Calculations on OH adsorbed on Mo(321) already carrying 3.6 N(CH3)2 adsorbates per square nanometre (1.11 nm² cell) with rev-vdW-DF2 yield a shortest bond from adsorbate O to surface Mo of 2.10 Å and a O-H bond length within the adsorbate of 0.98 Å.